DFT results

amorphous-phase InGaZnO4, O atom (bonded to 1 In, 1 Ga and 2 Zn; to 1 Ga and 2 Zn without the defect; 2.89 Å from the defect) at interstitial H (charge -1; as H on metal; nearest metals Zn at 1.7 Å, Ga at 1.8 Å, Zn at 2.7 Å, Ga at 2.9 Å and Zn at 3.0 Å) by r²SCAN (remark: not checked against measurements; a learned potential made the glass; usually not the lowest form at this charge; without the cell's charged background, about 0.2 eV higher per unit of positive charge; with the core hole its sign may differ) → initial-state O 1s core-level binding energy shift relative to the O average in the defect-free film 0.36 eV, O 1s BE shift (initial state only, same atom, defective minus pristine) -0.07 eV
C49 TiSi2 (#63), r2SCAN-relaxed structure, a < c < b by HSE06 + Boltzmann transport with a constant mean free path (remark: the same calculation in r2SCAN missed its lab check; a component's sign depends on the scattering that is assumed; so anisotropic that a polycrystal's value can lie far from the mean) → ordinary Hall coefficient for B ∥ a and ωcτ ≪ 1 at 295 K (RH < 0 for electrons) -8.47 ×10⁻¹⁰ m³/C, ordinary Hall coefficient R0 at 295 K in a weak field parallel to b (negative for electron-like carriers) 0.016 ×10⁻¹⁰ m³/C, low-field ordinary Hall coefficient RH at 295 K for B ∥ c -0.788 ×10⁻¹⁰ m³/C, directionally averaged low-field Hall coefficient R0 at T = 295 K -3.08 ×10⁻¹⁰ m³/C
SiMeCl3 adsorbed on bare W(110), coverage 0.88 per nm², reacted: split into SiCH3 (on W) and 3 × Cl (on W), 3 Si-Cl bonds opened by rev-vdW-DF2 (remark: the same calculation in r2SCAN+rVV10 missed its lab check; other products may be lower) → ΔE_ads, reactive, from the gas phase (exothermic < 0) -4.77 eV
electron-impact ion-pair formation from gas-phase AlCl(OSiH3) giving Al(OSiH3)⁺ and Cl⁻ by PBE0-D3(BJ)//ωB97X-D3(BJ) (remark: not checked against measurements) → thermochemical threshold at 0 K 8.37 eV
bare NiSi (010) substrate (Pnma axes, b < a, c), surface Si atom (bonded to 4 Ni and Si, and to Cl of the adsorbate; 0.1 Å above the adsorbate-free surface's top heavy atom; one of 2 alike) beside reacted SnCl4 (split into Cl2Sn (on Ni and Si) and 2 × Cl (on Si)), θ = 0.89 nm⁻² by r2SCAN+rVV10 (remark: the thin slab distorts; the surface is metastable, as it has a lower form; other products may be lower) → distance from Si to its nearest bonded Ni neighbour 2.26 Å, longest Si-Ni bond distance 2.42 Å, Si–Si bond length 2.48 Å, Si(surface)-Cl(adsorbate) bond distance 2.12 Å
amorphous In-Ga-Zn oxide (In:Ga:Zn = 2:2:1), H atom (neighbours Zn at 1.59 Å (which has 2 O), In at 2.30 Å (5 O); nearest O at 2.52 and 2.73 Å) at interstitial H (charge -1; as H on metal; nearest metals Zn at 1.6 Å, In at 2.3 Å, In at 2.6 Å, Ga at 3.4 Å and In at 3.6 Å) by LAK on r2SCAN geometries (remark: such values missed their lab check, which had only other elements; a learned potential made the glass; usually not the lowest form at this charge) → nuclear quadrupole coupling constant C_Q of ²H 0.066 MHz, EFG tensor asymmetry 0.13
the aqueous cleavage of the Sn-O bond of Sn(OH)3-OSn(OH)3 (a cluster model of SnO2) by HF, 1 further explicit water, etchant at 1 mol/L, a path on which the metal first binds the new group by r2SCAN-D4/SMD//B3LYP-D4 (remark: this method missed its lab check; the change with temperature is unreliable; the metal has fewer neighbors than in many solids, so may react far more easily than its film; the metal may hold too few waters; ωB97M-V's barriers on metals are below measured ones; forms with a further bridge, which can be much lower, were left out) → log₁₀(k_TST/s⁻¹) per bond (80 °C, [etchant] = 1 M) 4.7
CpAl(CH3CH(CH2)CH3)(ads) → Al(CH3CH(CH2)CH3)(ads) + Cp(ads) on the Al/Co-terminated (110) surface of CoAl by harmonic transition-state theory on r2SCAN+rVV10//rev-vdW-DF2 (remark: the same calculation in rev-vdW-DF2 missed its lab check on barriers; the slab's lower magnetic state isn't used) → 300 °C reverse rate constant per site at unit coverages, log10(k/s⁻¹) 9.5
In-Ga-Zn oxide (amorphous, 5:1:3 metal atomic ratio), In atom (bonded to 6 O; 3.76 Å from the defect) at interstitial H (charge -1; as H on metal; nearest metals Zn at 1.7 Å, In at 2.0 Å, In at 3.0 Å, Zn at 3.1 Å and In at 3.5 Å) by r²SCAN (remark: not checked against measurements; a learned potential made the glass; usually not the lowest form at this charge; without the cell's charged background, about 0.2 eV higher per unit of positive charge; with the core hole its sign may differ) → initial-state In 1s core-level binding energy shift relative to the In average in the defect-free film -0.42 eV, In 1s BE shift (initial state only, same atom, defective minus pristine) -0.41 eV
amorphous In-Zn-O with In:Zn = 1:3, O atom (bonded to 2 In and 2 Zn; to 3 In and 2 Zn without the defect; 2.78 Å from the defect) at an O vacancy (charge +2; the missing O was bonded to 1 In and 3 Zn; nearest metals Zn at 2.0 Å, Zn at 2.3 Å, In at 2.6 Å, Zn at 2.7 Å and Zn at 3.3 Å) by r²SCAN (remark: not checked against measurements; a learned potential made the glass; without the cell's charged background, about 0.2 eV higher per unit of positive charge; with the core hole its sign may differ) → initial-state O 1s core-level binding energy shift relative to the O average in the defect-free film 0.12 eV, O 1s BE shift (initial state only, same atom, defective minus pristine) -0.03 eV
fluorine-terminated rutile SnO2(110) at 9.3 F nm⁻², top Sn atom (originally bonded to 5 O and 1 F) carrying 4 hfac (the surface has 4 F fewer), 1.29 nm² surface cell by r2SCAN+rVV10 (remark: a state may be metastable; crowded by its periodic images; sensitive to the slab's thickness) → Bader atomic charge of Sn 2.72 e, overall QTAIM (Bader) charge of the ligands -2.72 e, distance the Sn atom is displaced outwards 3.98 Å, minimum Sn-surface bond length 2.05 Å, number of bonds anchoring the tin atom to the surface that remain 1
clean (110) surface of molybdenum, bis(tert-butylimido)bis(dimethylamido)molybdenum adsorbed on a full inhibitor layer of pyridine (bound by pyridine → C5H4N* + ½ H2; 4.6 per nm²), cell footprint 1.54 nm², gas pressure set to 10 Pa by transition-state theory on rev-vdW-DF2//r2SCAN+rVV10 (remark: not checked against measurements; with estimated vibrations) → log10 of the equilibrium fractional coverage by the intact molecule at 250 °C, ignoring reactions -10.4
splitting of SiF3CH3* into co-products CH3* and SiF3* on the (0001) face of ruthenium by harmonic transition-state theory on RPBE//rev-vdW-DF2 → 300 °C reverse rate constant per site at unit coverages, log10(k/s⁻¹) -1.5, log10 of the fraction of gas-phase collisions with the surface that lead to reaction at 300 °C -18.1
gas-phase dissociation MePO3H2 → CH2P(O)(OH)2 + H, parent molecule: methylphosphonic acid by PBE0-D3(BJ)//ωB97X-D3(BJ) (remark: not checked against measurements) → 0 K bond dissociation energy 4.28 eV
one W atom on suspended single-layer 1H-MoSe2 with a vacancy cluster of one Mo plus three nearest-neighbour Se atoms, cut from the top face by r2SCAN+rVV10 (remark: not checked against measurements; assumes that the spin changes freely; leaving the opening costs more) → permeation barrier through the sheet from the upper side, relative to the adsorption site where the atom lands 2.12 eV, through-layer migration barrier for an atom landing on the lower face, relative to its landing site 2.22 eV
amorphous SiO2 with a surface OH density of 4.1 nm⁻², loss peak (mostly the antisymmetric deformation of CH3 bonded to N) in the infrared difference spectrum (after less before, reacting groups only, field normal to the surface, 20 cm-1 line width) of the step O-H* + O-SiMe2(NMe2)* → (O)2SiMe2* + HNMe2 (earlier: SiMe2(NMe2)2 binds at O-H and loses NMe2 as HNMe2), cell area 1.5 nm² by r2SCAN+rVV10 (remark: not checked against measurements; one small patch, and a learned potential made the glass; the product may have lower forms) → magnitude of the negative IR difference peak per cell, as the intensity of one line of equal height 6.2 km/mol
free pair of neutral scandium and arsenic atoms, energy: CM frame, scattering: classical, potential: repulsive part, state: lowest found by scalar-relativistic MP2 (remark: not checked against measurements; less sure, as one determinant describes the pair poorly) → σMT(E = 100 eV) 3.88 Å², σMT(E = 300 eV) 2.31 Å², σMT(E = 1000 eV) 1.14 Å², σMT(E = 3000 eV) 0.568 Å²
(111) surface of iridium with 25% of its fcc hollows occupied by oxygen in a 2×2 superstructure, C atom (in C14H17Ru; bonded to 2 H and C, and to Ir of the surface) of the adsorbed product of the step Ru(EtCp)2 → C14H17Ru* + H* (Ru(EtCp)2 dissociates at a C-H bond of an ethyl's CH3), θ = 0.98 nm⁻² by r2SCAN ΔSCF on r2SCAN+rVV10 geometries (remark: its lab check passed, but had no case like this; the product may have lower forms) → Fermi-referenced C 1s XPS binding energy calibrated to a single measured peak 282.73 eV
free-standing (011) slab of polar orthorhombic (Pca21) HfO2 with 6 cation layers, polar axis along c, 1×2 supercell, 1 O²⁻ transferred from the negative to the positive surface per 74 Å² by r2SCAN+rVV10 (remark: not checked against measurements) → effective coordination number CN_eff for cation plane 1, starting from the surface with positive polarization charge 5.1, effective coordination number CN_eff for cation plane 2, starting from the surface with positive polarization charge 6.6, effective coordination number CN_eff for cation plane 3, starting from the surface with positive polarization charge 6.8, effective coordination number CN_eff for cation plane 4, starting from the surface with positive polarization charge 6.7, effective coordination number CN_eff for cation plane 5, starting from the surface with positive polarization charge 6.5, effective coordination number CN_eff for cation plane 6, starting from the surface with positive polarization charge 5.0
porous organosilicate glass (SiCOH) with a CH3:Si ratio of 2:3 (Si27C18O45H54 model), reaction Si-CH3 + HCl → Si-Cl + CH4 of one molecule with one Si-CH3 bond, site-averaged over 3 representative bonds by PBE0-D3(BJ) on r2SCAN+rVV10 geometries (remark: barely checked against measurements; the glass is a bond-switching model; probably about 0.2 eV too low, to judge by coupled cluster on molecules) → transition-state energy relative to the gas-phase molecule and pristine glass 1.73 eV, E_act with respect to the molecule's most favorable state next to the bond 2.09 eV
diamond cubic Si, gold interstitial, net charge +1 e by HSE (remark: from a small supercell, whose images affect the defect strongly) → Au–Si distance to the 6 nearest Si neighbors 2.44 Å
the gas-phase reaction SbH2(SiH3) → SbH2 + SiH3 by PBE0-D3(BJ) → BDE_298 241.1 kJ mol⁻¹, entropy change of the reaction at 298 K and 1 bar 146 J/(mol K)
CoSi2 (#225), tin incorporated on the silicon sublattice, Δμi ≤ 0 and vacancy E_f ≥ 0 as the only bounds on the rich limits, no limits from other compounds by RPBE on r2SCAN geometries (remark: not checked against measurements) → Sn impurity formation energy in the Co-rich limit, referenced to bulk Sn 1.04 eV, Sn impurity formation energy in the Si-rich limit, referenced to bulk Sn 1.66 eV
LuSi (#63), vacancy-mediated Si self-diffusion jump, d = 4.13 Å, Δ(x, y, z) = (-1, 0, 0) in fractional coordinates by r2SCAN + a wind-force scattering model (remark: this method missed its lab check; its sign is often wrong in transition metals) → wind effective charge–resistivity product K for current along the hop direction (negative if the atom is pushed with the electrons) -229 μΩ-cm
the reaction CH3CHCH2* → CH3CCH2* + H* on Cu(111) by rev-vdW-DF2 (remark: not checked against measurements) → ΔE of reaction with adsorbates at infinite separation 0.82 eV
4H polytype of SiC (P6₃mc) with boron substituted for 2.08% of its carbon atoms (1.0×10²¹ dopants per cm³), neutral dopant in a periodic supercell, quasi-cubic site with 4 Si neighbors, undoped r2SCAN lattice parameters, 3m site symmetry, without SOC by TASK on r2SCAN geometries (remark: not checked against measurements; another form is close in energy, and other methods may prefer it) → net magnetisation per impurity atom 0.34 μB, site-projected magnetic moment of B 0.05 μB, magnetic moment on the nearest neighbors of B 0.03 μB
gaseous AsH2Br, name: bromoarsine by ωB97X-D3(BJ) → ω_1 (harmonic, 6 modes in ascending order) 313 cm⁻¹, ω_2 (harmonic, 6 modes in ascending order) 738 cm⁻¹, ω_3 (harmonic, 6 modes in ascending order) 754 cm⁻¹, ω_4 (harmonic, 6 modes in ascending order) 1022 cm⁻¹, ω_5 (harmonic, 6 modes in ascending order) 2254 cm⁻¹, ω_6 (harmonic, 6 modes in ascending order) 2262 cm⁻¹
coincidence interface of Al(111) with N-terminated TiN(111), 13:12 coincidence cell, rotation angle 16.1°, TiN strained by -1.7% and -1.7% by r²SCAN (remark: an idealized interface; the clean interface may be only metastable) → closest Al-N contact distance between the two sides of the interface 1.94 Å, closest Al-Ti contact distance between the two sides of the interface 2.93 Å
N-for-O substitution at the (100)-plane 180° ferroelectric domain wall in o-phase (Pca2_1) Hf0.5Zr0.5O2, with the tetragonal pattern reversed and the polar layers in register, cations ordered in planes that alternate along c, charge -1, defect at (0.25, 0.25, 0.25) of the non-polar parent's cell, 4-fold O site, one defect per 51 Å² of wall by r2SCAN+rVV10 (remark: not checked against measurements; a lower state, in which the wall leaves or distant rows reverse, isn't counted; uncorrected for its images' field, which can attract the wall) → binding energy between defect and domain wall, Eb > 0 for attraction -0.021 eV
a-Ta2O5 (4.7 OH/nm²), dichlorobis(cyclopentadienyl)hafnium adsorbed, 1.27 nm² supercell by r2SCAN+rVV10 (remark: one patch of a glass that a learned potential made; the slab has a lower form) → nearest-neighbor distance from the molecule's Cl to surface H 2.14 Å, net QTAIM (Bader) charge of the adsorbed species 0.08 e
free pair of neutral phosphorus and mercury atoms, lowest state found, referenced to the free atoms by scalar-relativistic LDA (remark: not checked against measurements) → pair potential V(r) at r = 0.6 Å 959.7 eV, pair potential V(r) at r = 0.7 Å 574.1 eV, pair potential V(r) at r = 0.8 Å 351.8 eV, pair potential V(r) at r = 0.9 Å 216.9 eV, pair potential V(r) at r = 1 Å 134.7 eV, pair potential V(r) at r = 1.1 Å 84.97 eV
β-Ga2O3 (C2/m) with substitutional Br_O at a concentration of 1.6×10²¹ cm⁻³ (2.78% of O sites), periodic array of neutral dopants, site beside 3 Ga (1 of them tetrahedral), at the undoped r2SCAN lattice, no spin-orbit coupling by HSE06 on r2SCAN geometries (remark: this method missed its lab check; forms that distort the whole host were lower) → Burstein–Moss shift ΔEBM (undoped host, rigid bands, same electron concentration) 1.395 eV, m*e,opt of the undoped host in the RBA at matched carrier density 0.466 mₑ, bare plasma frequency ωp of the pristine host under rigid-band n-type doping to the same carrier density 2.17 eV